With OFR2, we obtain for the (101) surface of Ti5ZnSb2 in I4/mcm (t_film = 11.4 Å) a work function Φ of 3.73 eV.
With r2SCAN meta-GGA, we obtain for the (001) surface of Zr2TiRh3 in Immm (t_film = 7.3 Å) a work function Φ of 3.81 eV.
With DFT (PBEsol), we obtain for the (010) surface of Sb4Se3Te3 in Immm (t_film = 9.1 Å) a work function Φ of 4.28 eV.
Calculations on the (001) surface of Nb6Mo5Co in Immm (t_film = 20.2 Å) with DFT (PBEsol) yield a work function Φ of 4.65 eV.
Calculations on the (100) surface of PtNi2Cu5 in I4/mmm (t_film = 3.6 Å) with r2SCAN meta-GGA (remark: doubtful) yield a work function Φ of 4.93 eV.
With r2SCAN-L, we obtain for the (010) surface of Pt5PdGe2Si in Amm2 (t_film = 22.8 Å) a work function Φ of 4.91 eV.
Calculations on a (110) film of Mg2AuAg (about 9 Å thick, with Pd for the outermost Ag) with DFT (PBEsol) (remark: doubtful: the k-mesh, or the interpolation on it, may be too coarse) yield a work function Φ of 4.07 eV.
Calculations on the (100) surface of TaNb2Mo5 in I4/mmm (t_film = 11.2 Å) with DFT-LDA yield a work function Φ of 4.37 eV.
Calculations on the (11-20) surface of TiPtGa in P6_3/mmc (t_film = 8.7 Å) with DFT (PBEsol) yield a work function Φ of 4.88 eV.
Calculations on the (100) surface of FeCo5Ni12 in Cmmm (t_film = 10.4 Å) with r2SCAN+rVV10 yield a work function Φ of 4.80 eV.
Calculations on a (101) film of Fe3Pt2Pd (t_film ≈ 10 Å, surface ∥ parent {301}_tet, Co replacing the outermost Pt) with r2SCAN meta-GGA yield a work function Φ of 4.31 eV.
With HISS+SOC, we obtain for a (001) film of LiInF3 (~13 Å thick, indexed on the ordered crystal's axes, outermost In replaced by Al) (remark: doubtful: this k-mesh is coarse for a metal) a work function Φ of 4.70 eV.
Calculations on a (001) film of MoSi2 (approx. thickness 8 Å, As instead of the outermost Si) with DFT-LDA yield a work function Φ of 4.96 eV.
With HISS, we obtain for the (100) surface of CaZn2Al2 in I4/mmm (t_film = 6.1 Å) a work function Φ of 3.81 eV.
Calculations on a (100) film of Ir3Ni (approx. thickness 8 Å, Be instead of the outermost Ir) with DFT (PBEsol) yield a work function Φ of 3.90 eV.
With r2SCAN+SOC, we obtain for the (100) surface of Y2Pt2Sn in P4/mbm (t_film = 11.4 Å) a work function Φ of 3.13 eV.
Calculations on the (101) surface of YScAs in P4/nmm (t_film = 14.4 Å) with GAM yield a work function Φ of 2.74 eV.
Calculations on the (100) surface of YMnPdSi2 in I-4m2 (t_film = 4.0 Å) with HSE06 hybrid DFT yield a work function Φ of 4.21 eV.
With r2SCAN+SOC, we obtain for the (001) surface of Zr2IrP in P2_1/m (t_film = 7.1 Å) a work function Φ of 2.48 eV.
With HSE06 hybrid DFT, we obtain for a (010) film of Ca3YZr2N6 (~10 Å thick ({11-20} of the parent hexagonal lattice), outermost Ca replaced by Cd) a work function Φ of 5.24 eV.
With optB88-vdW, we obtain for the (110) surface of ScAuZnAl in F-43m (t_film = 4.5 Å) a work function Φ of 4.37 eV.
With HSE06 hybrid DFT, we obtain for the (110) surface of W2Co3Pt4 in C2/m (10.3 Å film) (remark: doubtful) a work function Φ of 4.40 eV.
With r2SCAN+rVV10, we obtain for the (11-20) surface of CaMg6Y2 in P6/mmm (t_film = 13.5 Å) a work function Φ of 3.80 eV.
Calculations on the (110) surface of Zr2FeIn in P4/mmm (t_film = 6.7 Å) with HSE06 hybrid DFT (remark: doubtful) yield a work function Φ of 3.95 eV.
Calculations on the (001) surface of CoGe in Pnma (t_film = 12.1 Å) with MGGAC yield a work function Φ of 4.79 eV.
Calculations on the (10-10) surface of Ti3N in R-3c (t_film = 5.9 Å) with DFT-LDA yield a work function Φ of 3.21 eV.
With DFT-LDA, we obtain for the (11-20) surface of Sc2SbTe in R-3m (t_film = 6.2 Å) a work function Φ of 4.03 eV.
With DFT (PBEsol), we obtain for the (010) surface of Mn6Co5Ge in Cmmm (t_film = 18.1 Å) a work function Φ of 4.84 eV.
Calculations on the (100) surface of Nb2Mo in I4/mmm (t_film = 8.0 Å) with r2SCAN meta-GGA yield a work function Φ of 3.71 eV.
With HSE06 hybrid DFT, we obtain for the (11-20) surface of AuIn4Sb in R-3m (t_film = 6.9 Å) a work function Φ of 4.00 eV.
With r2SCAN+SOC, we obtain for a sheet of PdZrWSe6 (remark: doubtful) a work function Φ of 5.63 eV.
With DFT-LDA, we obtain for the (11-20) surface of BaAuZnIn in R3m (t_film = 11.4 Å) a work function Φ of 2.78 eV.